Calculated properties

1. CaLiP₃O₉ in P1̄: DFT-HSE06 calculated minimum vertical gap between the valence and conduction bands 7.85 eV
2. V₄O₅F₇ in P1: r2SCAN+U E_f -2.77 eV/atom
3. rock-salt BaO in Fm-3m: diffusion Monte Carlo on cohesion (with LDA's fixed nodes, against r2SCAN) diffusion Monte Carlo correction to the cohesive energy -0.17 eV/atom
4. ZrNi₂O₄ in Fd3̄m: PBEsol+DMFT at 600 K, paramagnetic largest DMFT instantaneous local moment m_inst along the spin quantisation axis 1.91 Bohr magnetons, DMFT long-time local moment along one axis in the paramagnetic state, maximum over sites 1.87 Bohr magnetons, E_g (DMFT, paramagnetic) 4.84 eV
5. C15 Co₂Nb: DFT-r2SCAN largest local moment 1.60 Bohr magnetons, saturation magnetization 1.00 T, absolute value of the spin polarization at E_F 4 %, min(E_non-FM) − E_FM 67 meV per magnetic atom
6. NdRuSi3 in I4mm: r2SCAN+rVV10 E_f -0.72 eV/atom
7. V₂Ni₂O₇ in P2₁/c: r2SCAN+U compression modulus 116 GPa
8. GaVMn₂ in Fm3̄m: DFT-r2SCAN compression modulus 103 GPa
9. Mn5Ga2Si in I4/mmm, (114) surface: DFT-r2SCAN work function φ 4.45 eV
10. Ca₅Si₃F in I4/mcm: DFT-r2SCAN V/N 23.7 A^3/atom
11. wollastonite (CaSiO₃) in P1̄: DFT-HSE06 calculated band gap E_g 6.66 eV
12. GaFe₄Mn in P1̄: DFT-r2SCAN rigidity modulus 66 GPa, Young's modulus 171 GPa
13. orthorhombic perovskite VCaO₃: DFT-HSE06 largest local moment 0.75 Bohr magnetons, saturation magnetization 0.00 T, min(E_non-FM) − E_FM -6 meV per magnetic atom
14. HoICl₂ in C2/m: r2SCAN+rVV10 compression modulus 14 GPa
15. InPtNd in P6̄2m: DFT-r2SCAN (remark: 4f moments left out) magnetization M 0.00 μB per atom
16. Mg₆SiO₈ in Fm3̄m: derived from diffusion Monte Carlo on cohesion (with LDA's fixed nodes) and from the RPA on formation and cohesion (on r2SCAN's orbitals) RPA underestimate of E_coh 0.18 eV/atom